Crystal	Space group	Method	Remark	net spin moment [μB/atom]
RuIrTaSe6	P-1	r²SCAN+rVV10	-	0.00
CeScCdH7	P4/nmm	r²SCAN+rVV10	the magnetic order is undecided	0.00
Magnéli phase Ti6O11	P-1	r²SCAN+U	-	0.00
SnC	P-3m1, no. 164	r²SCAN+rVV10	the magnetic order is undecided	0.01
AlTiSe$_3$	C2/m, no. 12	r²SCAN+rVV10	the magnetic order is undecided	0.20
Sc$_3$AsSe$_6$	C2/c, no. 15	r²SCAN+rVV10	-	0.00
Ti$_5$Ta$_4$N$_7$	R-3m, no. 166	r2SCAN meta-GGA	-	0.00
YAl$_3$N$_4$	Cmc2$_1$, no. 36	r2SCAN meta-GGA	-	0.00
Cd$_4$As$_2$IF	I-42m, no. 121	r²SCAN+rVV10	-	0.00
LaTe$_3$	Cmcm, no. 63	r²SCAN+rVV10	-	0.00
Ge$_2$WO$_5$	P2$_1$/c, no. 14	r2SCAN meta-GGA	-	0.00
Cr$_3$AlC$_2$	P6$_3$/mmc, no. 194	r2SCAN meta-GGA	-	0.39
Cu3ScO3	P63/mcm	r2SCAN meta-GGA	-	0.00
LaCu$_2$Au$_4$	C2/c, no. 15	r2SCAN meta-GGA	-	0.00
LiAlGe2As4	I-4	r²SCAN+rVV10	-	0.00
CuMn$_3$O$_4$	Cmmm, no. 65	r²SCAN+U	the magnetic order is undecided	0.00